{"compound": "TaNbN", "space_group": "P4/nmm", "method": "DFT (PBE)", "density of states within about 0.2 eV of the Fermi level [states/eV per atom]": 0.570}
{"compound": "(111) SrBi₃ surface", "space_group": "Pm-3m", "system": "5.8 Å film", "method": "vdW-DF-cx", "density of states within about 0.2 eV of the Fermi level [states/eV per atom]": 0.685}
{"compound": "NbSSe", "space_group": "P6₃mc", "system": "sheet, 4 layers", "method": "PW91", "density of states within about 0.2 eV of the Fermi level [states/eV per atom]": 0.905}
{"compound": "(001) TiGeSi surface", "space_group": "C2/c", "system": "4.4 Å film", "method": "DFT (PBE)", "density of states within about 0.2 eV of the Fermi level [states/eV per atom]": 0.756}